An added C atom (bonded to 2 C at 1.29 to 1.31 Å with an angle of 175°; 2.3 Å into the 4H-SiC from the interface at the C face (000-1) of 4H-SiC) at interstitial C (charge +2; 2.3 Å into the 4H-SiC from the interface at the C face (000-1) of 4H-SiC) in a stack of SiO2 on the (0001) and (000-1) surfaces of 4H-SiC was studied in HSE06 (remark: one small model of the interface), where its ground-state C partial charge from intrinsic atomic orbitals equals 0.17 e.